Simulation summary

According to BLYP, Hf3ZrO8 (space group P-4m2) (remark: doubtful) has an orientationally averaged effective hole mass (harmonic average) of 1.232 mₑ.
According to LDA, Zn5S3Se2 (space group R3m, rhombohedral) (-1.2% strain applied along the [1-100] axis) has an orientationally averaged effective hole mass (harmonic average) of 0.343 mₑ, an energy relative to the unstrained structure of 0.910 meV atom⁻¹ and an axial stress under uniaxial loading (tensile positive) of -1.089 GPa.
According to PBEsol, Mg2Zn3S4Se (space group R3m) (+1.5% uniaxial strain along [11-20]) has an orientationally averaged effective hole mass (harmonic average) of 0.613 mₑ.
At the PBEsol level, SnGeS3Se (space group P1, triclinic) ((001) biaxial strain, ε∥ = +3%, ε⊥ = 0) (remark: doubtful) shows an orientationally averaged effective hole mass (harmonic average) of 0.977 mₑ.
According to r²SCAN, HfWO5 (space group Pmn21) (at 4 GPa) (remark: doubtful) has an orientationally averaged effective hole mass (harmonic average) of 1.918 mₑ.
According to PBEsol, HfGeO4 (space group R-3m, rhombohedral) has an orientationally averaged effective hole mass (harmonic average) of 0.915 mₑ.
At the PBEsol level, Al7PAs5Sb (space group Cm, monoclinic) (using the Ga7PAs5Sb cell parameters) (remark: doubtful: the gap is so narrow that the bands may be inverted) shows an orientationally averaged effective hole mass (harmonic average) of 0.285 mₑ.
According to r2SCAN+rVV10, Ga2NCl (space group P-6m2, hexagonal) has an orientationally averaged effective hole mass (harmonic average) of 1.412 mₑ.
According to PBE+U, SrAl2SnO6 (space group I-42m) has an orientationally averaged effective hole mass (harmonic average) of 1.187 mₑ.
At the r²SCAN level, a sheet of HfZrSn2Se8 (using the HfZrSn2S8 cell parameters) shows an orientationally averaged effective hole mass (harmonic average) of 0.264 mₑ.
According to optB88-vdW, karrooite (MgTi2O5) (space group Cmcm, orthorhombic) (biaxial ε∥ = -1%, (100) plane) (remark: doubtful) has an orientationally averaged effective hole mass (harmonic average) of 1.033 mₑ.
At the PBEsol level, tetragonal NaNbO3 (space group P4/mbm, tetragonal) (biaxial ε∥ = -1%, (110) plane) (remark: doubtful) shows an orientationally averaged effective hole mass (harmonic average) of 1.589 mₑ.
According to PBEsol+D3, MgZn3O4 (space group Pm, monoclinic) has an orientationally averaged effective hole mass (harmonic average) of 0.643 mₑ.
At the PBE+D3(BJ) level, SnTiN2Cl2 (space group Pmm2, orthorhombic) (remark: doubtful) shows an orientationally averaged effective hole mass (harmonic average) of 0.602 mₑ.
At the GFN1-xTB (tight binding) level, SiGe (space group Cm) shows an orientationally averaged effective hole mass (harmonic average) of 0.174 mₑ.
According to PBE, HfO2 (space group P42/nmc, tetragonal) (remark: doubtful) has an orientationally averaged effective hole mass (harmonic average) of 1.232 mₑ.
According to LDA, a sheet of MoSSe (+1.6% uniaxial strain in its plane, at right angles to a shortest lattice vector, other dimensions held) (remark: doubtful) has an orientationally averaged effective hole mass (harmonic average) of 0.634 mₑ.
At the LAK level, a sheet of AgInI2 (remark: doubtful) shows an orientationally averaged effective hole mass (harmonic average) of 0.812 mₑ.
According to PBEsol, Mg4Cl5F3 (space group P-43m, cubic) (remark: doubtful) has an orientationally averaged effective hole mass (harmonic average) of 0.767 mₑ.
According to PBEsol, Ba3ZrTi2O9 (space group Pmm2, orthorhombic) (6 GPa) (remark: doubtful) has an orientationally averaged effective hole mass (harmonic average) of 1.230 mₑ.
At the GFN1-xTB (tight binding) level, SiC (space group P63/mmc) (remark: doubtful) shows an orientationally averaged effective hole mass (harmonic average) of 1.734 mₑ. Measurements on SiC (phase not stated) find a hole mass of 1 m_e.
According to r²SCAN, defect chalcopyrite ZnGa2S4 (space group I-4, tetragonal) ((001) biaxial strain, ε∥ = +2%, ε⊥ = 0) has an orientationally averaged effective hole mass (harmonic average) of 0.512 mₑ, an energy relative to the unstrained structure of 4.957 meV atom⁻¹ and a mean in-plane stress σ∥ (positive = tensile) of 2.010 GPa.
According to PBEsol, GaIn3O6 (space group Pm, monoclinic) (+3% [100] uniaxial strain, lateral dimensions fixed) (remark: doubtful) has an orientationally averaged effective hole mass (harmonic average) of 1.941 mₑ.
According to optB88-vdW, InAlSb2 (space group Cm, monoclinic) ((010) biaxial strain, ε∥ = +1.5%, ε⊥ = 0) (remark: doubtful: the gap is so narrow that the bands may be inverted) has an orientationally averaged effective hole mass (harmonic average) of 0.058 mₑ.
According to rev-vdW-DF2, MoWTe4 (space group P-6m2) (remark: doubtful) has an orientationally averaged effective hole mass (harmonic average) of 1.427 mₑ.
At the LDA level, InAl2B3N6 (space group Amm2, orthorhombic) (remark: doubtful) shows an orientationally averaged effective hole mass (harmonic average) of 1.057 mₑ.
According to r2SCAN+D3(BJ), InGaSe2 (space group R3m, rhombohedral) has an orientationally averaged effective hole mass (harmonic average) of 0.247 mₑ.
According to vdW-DF-cx, LaScSi2O7 (space group C2, monoclinic) (remark: doubtful) has an orientationally averaged effective hole mass (harmonic average) of 2.012 mₑ.
At the PBEsol level, Na2NbBiO6 (space group R-3, rhombohedral) shows an orientationally averaged effective hole mass (harmonic average) of 3.602 mₑ.
According to PW91, BaPbZr2O6 (space group Pmm2) (+3% biaxial strain in the (001) plane) (remark: doubtful) has an orientationally averaged effective hole mass (harmonic average) of 1.624 mₑ.
At the r2SCAN+D4 level, InAlO3 (space group R3c, rhombohedral) (remark: doubtful) shows an orientationally averaged effective hole mass (harmonic average) of 2.789 mₑ.
According to PBEsol+U, cubic BaTiO3 (space group Pm-3m) (remark: doubtful) has an orientationally averaged effective hole mass (harmonic average) of 1.143 mₑ.